{"formula": "bare Cu(111) vs. a-SiO2 (4.1 OH/nm²)", "case": "initial uptake of bis(diethylamino)silane with no inhibitor, precursor pressure at the surface 10 Pa", "xc": "transition-state theory on r2SCAN+rVV10 (no better than guessing on published processes)", "remark": "this method missed its lab check on sticking probabilities; first steps on ideal surfaces, not a film's selectivity; one patch of a glass that a learned potential made; the reference surface relaxed to a lower form; the slab has a lower form; this approach missed its lab check on selectivity; uptake on Cu(111) may be too high", "log10 of the relative uptake rate on Cu(111) versus SiO2 at 150 °C": 0.3, "log10 of the relative uptake rate on Cu(111) versus SiO2 at 250 °C": 1.5, "log10 of the relative uptake rate on Cu(111) versus SiO2 at 350 °C": 2.6}